DFT results

CrSeS in No. 186 by r2SCAN+rVV10 → 11 component of the elastic stiffness tensor in Voigt notation 139 GPa, 12 component of the elastic stiffness tensor in Voigt notation 37.5 GPa, 13 component of the elastic stiffness tensor in Voigt notation 13.1 GPa, 33 component of the elastic stiffness tensor in Voigt notation 37.0 GPa, 44 component of the elastic stiffness tensor in Voigt notation 9.3 GPa
RbK2YF6 in No. 14 by r2SCAN → effective mass of electrons 0.59 m0
SrVSbO6 in No. 163 by r2SCAN → m_e* in the ab plane 0.94 m0, electron effective mass along c 13 m0
Ra5GeBr5 in No. 12 by r2SCAN+rVV10 → number of electrons in occupied 4s states per Ge atom 1.8, occupied Ge 4s band center relative to the Fermi level -7.56 eV, number of electrons in occupied 4p states per Ge atom 4.4, occupied Ge 4p band center relative to the Fermi level -1.40 eV, number of electrons in occupied 4p states per Br atom 5.8, occupied Br 4p band center relative to the Fermi level -5.88 eV
SrMg4In15 in No. 123 by r2SCAN → mean Bader atomic volume of strontium 19.1 Å³, mean Bader atomic volume of magnesium 8.5 Å³, mean Bader atomic volume of indium 29.8 Å³
CaHoCuS3 in Cmcm by r2SCAN → average partial charge on calcium by Bader partitioning 1.55 e, average partial charge on holmium by Bader partitioning 1.93 e, average partial charge on copper by Bader partitioning 0.38 e, average partial charge on sulfur by Bader partitioning -1.29 e
LaSnTe3 in No. 12 by r2SCAN+rVV10 → B/G 3.57, longitudinal sound velocity v_L 2.81 km s⁻¹, transverse sound velocity 1.27 km s⁻¹, mean sound velocity v_m 1.43 km s⁻¹, Debye temp. 129 K, amorphous limit of the lattice thermal conductivity 0.27 W/mK
CaNiSi4O10 in P2 by r2SCAN+U → VB effective density of states at 300 K 5e+20 cm⁻³, energy offset ΔE to the next same-spin valence band 0.00 eV, separation of the valence-band edges of the two spin channels 0.59 eV
Cs4AuCl3 in No. 65 by r2SCAN+rVV10 → conduction-band density-of-states effective mass 1.4 m0, conduction band effective density of states N_c at 300 K 4e+19 cm⁻³, energy distance from the lowest conduction band to the next 0.42 eV, hole eff. mass 4.3 m0, m*_DOS,h 5.3 m0, VB effective density of states at 300 K 3e+20 cm⁻³
Sc8Sb in No. 139 by r2SCAN → ΔE_f -0.20 eV/atom
(NH4)2V3O8 in P4bm by r2SCAN+U+rVV10 → number of electrons in occupied 2p states per O atom 4.8, band center ε_2p − E_VBM of occupied O states -3.91 eV
Ni7ZnSb2 in No. 139 by r2SCAN → shear modulus 52.1 GPa, Young modulus 140 GPa, Poisson's ratio ν 0.35, density ρ 8.74 g/cm3, bulk modulus B 150 GPa, elastic anisotropy index Aᵁ 2.2
fcc Ru by r2SCAN → average partial charge on ruthenium by Bader partitioning 0.00 e
Zr2RhPd5 in No. 55 by r2SCAN → PDOS(E_F) of zirconium 4d orbitals per eV per atom of Zr 0.21, PDOS(E_F) of rhodium 4d orbitals per eV per atom of Rh 0.69, PDOS(E_F) of palladium 4d orbitals per eV per atom of Pd 0.23
C15H12CdN4O4 in P-1 by r2SCAN+rVV10 → energy separation between the two highest valence bands 0.01 eV
Fe4As5O13 in P-1 by r2SCAN+U → dE_g/dP -43.3 meV/GPa, theoretical change in band gap per unit volumetric strain 2.05 eV, theoretical direct-gap volume deformation potential a_V 2.00 eV, volume scaling exponent of the magnetic moment 0.03, bulk modulus B 47.3 GPa